First-principles data

Formula  Space group  Theory  ER of the wire-grid polarizer (WGP) at 365 nm [dB]  Wire-grid polarizer transmittance at 365 nm [%]
Sc4CoAl  F-43m  Meep, on r2SCAN  24.1  66
Ta2V3Si  P63/mmc  Meep, on r2SCAN  32.8  66
Sc5S7  C2/m  Meep, on r2SCAN  22.1  69
MgHgIn  P-62m  Meep, on r2SCAN  26.2  82
Gd2Mo2O7  I41/a  Meep, on r2SCAN+U with the gap of HSE06  0.9  94
Sr5Nb5O17  Pnnm  Meep, on r2SCAN  0.4  96
C15 Laves phase BaRh2  -  Meep, on r2SCAN  30.5  65
La2ZnSb4  P-4m2  Meep, on r2SCAN  34.7  65
Cu5Si2  Cmcm  Meep, on r2SCAN  25.2  67
SnTe2  P-3m1  Meep, on r2SCAN  24.3  68
MnV2TeO7  P-1  Meep, on r2SCAN with the gap of HSE06  7.2  81
CaCuIn5  P4/mmm  Meep, on r2SCAN  23.4  73